Q: What does r2SCAN+rVV10 give for Sr single atom + 2 V_S2 (adjacent columns) in free-standing 1H-MoS2 monolayer (where the atom settles on the sheet)?
A: The net atomic charge of Sr from Bader analysis is 1.54 e, the Hirshfeld spin moment of Sr is 0.00 μ_B, the net spin moment is 0.0 μ_B, the d_min(Sr–S) is 3.10 Å and the d_min(Sr–Mo) is 3.25 Å.

Task: estimate the ωB97X-D3(BJ) result for the gas-phase reaction Mo(cyclo[CH2CHCHCHCHCHCH])(CO)2 + Si(OH)3(Si(OH)3) → Mo(cyclo[CH2CHCHCHCHCHCH])(Si(OH)3)2(CO)2 (second reactant: a molecular model of an oxygen vacancy, which is an Si-Si bond; surface modeled: silica).
Answer: Hirshfeld charge of Mo in the first reactant 0.37 e, reactive silicon–silicon bond length in the second reactant 2.32 Å, bond order (Mayer) of the second reactant's Si-Si bond involved in the reaction 0.88 and Si Hirshfeld charge (reaction site, second reactant) 0.42 e

Task: estimate the HSE06 result for Co_{Ge} in triclinic ordered GeSe0.75S0.25 [#2] (ordered alloy, host site 2i (neighbors: 1 × S, 2 × Se, ⟨d⟩ = 2.53 Å)).
Answer: minimum Co–S interatomic distance in charge state 0 2.33 Å, displacement of Co from the lattice site in charge state 0 0.67 Å, minimum Co–S interatomic distance in charge state -1 2.46 Å and displacement of Co from the lattice site in charge state -1 0.83 Å

Task: estimate the r2SCAN result for Zn2SnO4 (P4122) with Ga on 3.12% of the Zn sites (7.7×10²⁰ cm⁻³) (periodic array of neutral dopants, site beside 6 O, at the undoped r2SCAN lattice, site symmetry 2, no spin-orbit coupling) (remark: the same calculation in HSE06 missed its lab check; another form is close in energy, and other methods may prefer it).
Answer: cc component of the optical mass tensor for undoped host bands rigidly filled to the same electron density 0.403 m0 and optical effective mass normal to c of the undoped host at the same electron density in the rigid-band approximation 0.397 m0

Q: What does r2SCAN with half a core hole give for an O atom (of a hydroxyl; neighbours Ga at 1.91 Å (which has 4 O), Ga at 2.05 Å (6 O), Ga at 2.30 Å (6 O); H at 0.976 Å; 0.98 Å from the defect) at interstitial H (charge +1; as a hydroxyl; nearest metals Ga at 2.3 Å, Ga at 2.4 Å, Ga at 2.7 Å, Ga at 2.7 Å and Ga at 3.0 Å) in Ga2O3 in the amorphous state (convolved with a 1 eV broadening function, energies calibrated on the observed peak of ZnO) (remark: such values missed their lab check; a learned potential made the glass)?
A: The rising-edge energy at 0.25 Mb in the O K-edge absorption spectrum is 534.82 eV, the O K-edge XAS centroid (528–548 eV) is 540.60 eV, the position of the 1st of 2 absorption peaks at the O K edge is 536.9 eV and the energy of the 2nd of 2 maxima in the oxygen K-edge X-ray absorption spectrum is 541.5 eV.

Task: estimate the PBEsol result for the band of the symmetric Si-C stretch of CH3 bonded to Si (one mode per cell) at the reacting site before the step SiMe3* → SiMe2* + Me* (earlier: SiMe3(NMe2) dissociates at its bond to NMe2) on bare Al(111) (1.1 nm² cell) (remark: such values missed their lab check in r2SCAN+rVV10).
Answer: harmonic vibrational frequency 603 cm-1

Task: estimate the r2SCAN result for Ti substituting for Sc at the Σ11 (113)[1-10] symmetric tilt grain boundary in L12 Al3Sc (0.9 solute atoms per nm²) (remark: not checked against measurements).
Answer: lowest segregation energy relative to the same kind of site in bulk Al3Sc (negative if bound) -0.18 eV

Q: What does RPBE//r2SCAN+rVV10 give for the etch step (*Ge)2(*GeH)SiH + H2O2(g) → (*Ge)(*GeH)SiH(OH) + *Ge(OH) (H2O2 breaking the Si-Ge back bond) on hydrogen-passivated Si0.5Ge0.5(100)-2×1 surface with a single H bonded to every dimer atom (reacting Si: initial d(Si-H) = 1.49 Å, d(Si-Ge) = 2.38, 2.39, 2.45 Å, 2.39 Å bond broken, 1.22 nm² supercell) (remark: not checked against measurements; one random arrangement of the alloy)?
A: The reactant adsorption energy (negative if bound) is 0.11 eV and the product energy minus the sum of the isolated reactant energies is -2.81 eV.

Task: estimate the r2SCAN+rVV10 result for a surface Ni atom (bonded to H and 9 Ni; level with the adsorbate-free surface's top heavy atom; one of 2 alike) beside the adsorbed product of the step N2H4 → NHNH2* + H* (N2H4 dissociates at a bond to H) on bare Ni(111) (coverage 1.20 per nm²) (remark: the product may have lower forms).
Answer: Ni–H bond length 1.69 Å, length of the shortest nickel–nickel bond 2.40 Å and longest Ni-Ni bond distance 2.48 Å

Q: What does RPBE give for the P_{Se}-Ta_{W} associate in 2H-tungsten(IV) selenide (2H polytype, at the measured lattice, charge 0, Cs symmetry, local vibrational mode: the highest of 3)?
A: The harmonic frequency is 364 cm-1.

Q: What does HSE06 give for the Ga_{Si}-C_{i} associate in 4H-carborundum [#186] (4H polytype, charge 0, spin 1/2, on the quasi-cubic site of Si, about Cs symmetry, nucleus: Si with 5 C at 1.84 to 1.98 Å, 1.97 Å from the atom with the most spin) (remark: the isotropic part lacks core polarization)?
A: The eigenvalue of A(²⁹Si) closest to zero is 31.0 MHz, the intermediate-magnitude principal value of the ²⁹Si hyperfine tensor is 34.6 MHz and the ²⁹Si HF tensor principal value Aii (largest in magnitude) is 38.4 MHz.

Q: What does r2SCAN+rVV10 give for Al2SSe2 monolayer, α-In2Se3 structure, selenium-aluminum-sulfur-aluminum-selenium from the bottom (concerted switching at fixed lattice vectors, initial configuration with the CN = 4 metal below and the CN = 6 metal above, s the path length through all atomic coordinates) (remark: not checked against measurements)?
A: The electrostatic potential step ΔV at path length s = 0.29 Å (upper minus lower vacuum) is -2.07 V, the electrostatic potential step ΔV at path length s = 0.57 Å (upper minus lower vacuum) is -1.95 V, the electrostatic potential step ΔV at path length s = 0.86 Å (upper minus lower vacuum) is -1.73 V, the electrostatic potential step ΔV at path length s = 1.15 Å (upper minus lower vacuum) is -1.39 V, the electrostatic potential step ΔV at path length s = 1.44 Å (upper minus lower vacuum) is -0.94 V and the electrostatic potential step ΔV at path length s = 1.69 Å (upper minus lower vacuum) is -0.52 V.